Simulation summary

Y-substituted polar orthorhombic Hf0.25Zr0.75O2 with Y on 6.25% of cation sites and 1.56% of the O sites vacant to compensate it, 0 GPa, Zr23Hf7Y2O63 quasirandom supercell, single configuration by DFT (LDA) (remark: not checked against measurements) -> mean electronic dielectric constant 5.33
adsorbate-free Ni(111) surface, ordered monolayer of the phosphonic acid C8H19O3P (R-PO(OH)2 → RPO3H* + ½ H2, R = octyl), surface density 4.81 molecules per nm², 1 in each cell by r2SCAN+rVV10 on rev-vdW-DF2 geometries (remark: not checked against measurements) -> ΔE_rxn per molecule (vs uncoated surface + gas, negative if favourable) -2.46 eV, substrate workfunction (WF) before SAM deposition 5.02 eV